DFT results

* Mg2GeZnO4 (R3m): SevenNet-l3i5 (machine-learned potential) ΔEf -1.8 eV atom⁻¹